Computed values

Crystal	Symmetry	Functional	Result
Y2Cu2O2TeS	P4mm	r²SCAN	electron effective mass in the ab plane 0.41 m_e; me*[001] 0.75 m_e
SrCu2Se2	Pnma	r²SCAN	me*[010] 0.15 m_e; me*[001] 0.20 m_e; electron effective mass along a 0.29 m_e